DFT results

Within PET-MAD-S 1.6 (machine-learned potential), ZnPo (space group Fm-3m) is found to have a bulk modulus of 54 GPa.
Within DFT-PBEsol, Sr4SSe3 (space group P4/mmm, tetragonal) (remark: doubtful) is found to have a mean electron mass of 0.37 m_e.
Within N12, CdGa4Sb4Se (space group R3m, rhombohedral) (-0.8% isotropic strain within the (0001) plane) is found to have a volume of 28 Å³/atom.
Within HSE06+BSE, Ba3Sc4O9 (space group R-3) (-2% biaxial strain in the (0001) plane) (remark: doubtful: the cell's symmetry or starting geometry may have kept it from a lower structure) is found to have a binding energy of the lowest direct exciton of 0.571 eV.
Within DFT-PBEsol, orthorhombic potassium aluminate (-1.6% isotropic strain within the (001) plane) (remark: without LO-TO splitting) is found to have a top optical phonon of 911 cm-1.
Within PBEsol+D3(BJ), a sheet of Sb2SeS2 is found to have an electron affinity of 4.4 eV.
the Ta-Au compound TaAu5 (space group P4/mmm, tetragonal) was studied in DFT-PBEsol, where its lattice constant a equals 2.917 Å, its lattice constant c equals 11.98 Å, its density equals 18.98 g/cm³ and its mean distance to the nearest neighbour equals 2.853 Å.
lanthanum scandium phosphide (LaScP2) (space group R-3m, rhombohedral) was studied in DFT-HSE06, where its density of states within about 0.2 eV of the Fermi level equals 0.072 states/eV per atom.